Crystal & Space group & Functional & Result \\
\hline
ZnCd2STe2 & #156 & r²SCAN & lowest optical phonon at the zone centre (negative if imaginary) 25.58 cm⁻¹ \\
CuGaI4 & #82 & GGA-PBEsol & lowest optical phonon at the zone centre (negative if imaginary) 36.49 cm⁻¹; lattice thermal conductivity across the c axis at 300 K 0.362 W/(m K) \\